Simulation summary

Compound, Symmetry, Theory, Remark, Formation energy per atom [eV atom⁻¹]
ZnPtSrBa, "R3m, rhombohedral", vdW-DF-cx, -, -0.55
AlIn4P5, "Imm2, orthorhombic", SCAN, doubtful: it includes the strain energy of another functional's geometry, -0.43
AuMnF6, "R-3, rhombohedral", DFT (r2SCAN), -, -1.97
Ge3In2S6, "R3m, rhombohedral", hybrid DFT (HSE06), doubtful: it includes the strain energy of another functional's geometry, -0.35